compound; symmetry; theory; ħω_p [eV]; v_F,rms [×10⁵ m/s]; product of resistivity and mean free path [×10⁻¹⁶ Ω m²]; ω_p,min [eV]; largest principal plasma frequency [eV]; product of resistivity and electron mean free path along the most favourable axis [×10⁻¹⁶ Ω m²]
WRh3Ir2; Pmmn, orthorhombic; r²SCAN; 3.90; 2.91; 10.3; 3.16; 4.92; 6.68